First-principles data

1. Ga4P3As (space group Pm), Si substituting for P (site 5 of 6), 1 in 12: DFT-r2SCAN cell parameter a 6.731 Å, length of lattice vector b 3.903 Å, lattice parameter c 12.96 Å, mean distance between the dopant and its 4 nearest neighbours 2.384 Å, change in average atomic volume 0.518 %
2. HfSeTe (space group P-3m1), sheet, 5 layers: r²SCAN+D3(BJ) avg. NN distance rNN 2.735 Å, geometric thickness (center to center of the outermost atoms) 29.26 Å, mean interlayer distance 6.495 Å
3. YFeF6 (space group C2/m), (100) surface, 10.5 Å film: DFT-PBEsol net spin moment 0.62 μB/atom
4. RuCoGa2 (space group Fm-3m): DFT-PBEsol D(E) averaged from about 0.4 eV below to about 0.4 eV above EF 0.605 states/eV per atom
5. HfTaNbN3 (space group P3m1), neutral Hf vacancy (site 2 of 2), 48-atom cell: DFT-PBEsol D(E) averaged from about 0.4 eV below to about 0.4 eV above EF 0.259 states/eV per atom
6. Ca3PdIn3Sn2 (space group P-62m): BEEF-vdW theoretical band-gap energy 0.00 eV
7. AgSn5(010) slab (space group Cmmm), 14.7 Å film: DFT-r2SCAN avg. NN distance rNN 3.136 Å, geometric slab thickness excluding atomic radii 12.23 Å, shortest interatomic distance 3.091 Å
8. MoNi2Si2(100) slab (space group P4/mbm), 10.1 Å film: DFT (LDA) (remark: doubtful: it includes the strain energy of another functional's geometry) γ_surf 2.70 J/m²